crystal	system	method	remark	result
a free-standing (111) film of 3 cation layers cut from polar orthorhombic (Pca21) HfO2	polar axis c, bare	LDA on r2SCAN+rVV10 geometries	not checked against measurements; includes the effect of the field from its faces' net charge	slab energy in excess of the bulk crystal divided by the total area of both surfaces 1.588 J/m²; energy with respect to the bulk monoclinic (P21/c) phase 790.7 meV per cation
t-Hf₀.₅Zr₀.₅O₂ (100) slab in vacuum (P42/nmc, 7 cation layers)	orientation given in the axes of a 3.6 × 3.6 × 5.2 Å cell, Hf planes alternating with Zr planes, both faces clean	LDA on r2SCAN+rVV10 geometries	not checked against measurements; the film left that phase as it relaxed, and what it became depends on the search	slab energy in excess of the bulk crystal divided by the total area of both surfaces 1.663 J/m²; energy with respect to the bulk monoclinic (P21/c) phase 634.5 meV per cation; absolute value of the vacuum-level discontinuity across the film 0.00 eV
a free-standing (111) film of 5 cation layers cut from polar orthorhombic (Pca21) ZrO2	polar axis c, with 4 HF taken up on each face per 46 Å² cell	one-shot HSE06 on r2SCAN+rVV10 orbitals and geometries	not checked against measurements; includes the effect of the field from its faces' net charge	surface excess energy per unit area relative to the parent crystal and gaseous HF at 0 K, averaged over both sides -0.781 J/m²; total energy referenced to the bulk monoclinic (P21/c) crystal and isolated HF molecules at T = 0 K -160.8 meV per cation; ΔE_ads per HF vs. the bare slab (exothermic if negative) -1.447 eV